First-principles data

clean Si(111)-2×2 with adatoms, band of the rock of SiH3 bonded to Si (4 modes per cell) at the reacting site after the step Si2H6(g) → SiH3* + SiH3* (at an adatom and the nearest rest atom (bare Si and bare Si)), 1.5 nm² cell by rev-vdW-DF2 (remark: not checked against measurements; the product may have lower forms) => out-of-plane IR intensity per cell 0.1 km/mol
(101) surface of α-cristobalite SiO2 with 4.9 Q³ silanols/nm², band of the rock of CH3 bonded to N (mixed with the antisymmetric deformation of CH3 bonded to N; the highest in wavenumber of 5 such; one mode per cell) at the reacting site after the step O-H* + SiMe2(NMe2)2 → O-SiMe(NMe2)2* + CH4, 1.6 nm² cell by DFT-PBEsol (remark: not checked against measurements; the product may have lower forms; rough, from few k-points) => in-plane IR intensity per cell (x + y) 82 km/mol
bare (0001) surface of β-Si3N4, band of the C-C stretch of CH3 bonded to C (mixed with the rock of CH3 bonded to C; N-C stretch of CH3 bonded to N; the higher in wavenumber of 2 such; one mode per cell) at the reacting site after the step Hf(NEtMe)4 → Hf(NEtMe)3* + NEtMe*, 1.5 nm² cell by rev-vdW-DF2 (remark: not checked against measurements; the product may have lower forms) => out-of-plane IR intensity per cell 1.1 km/mol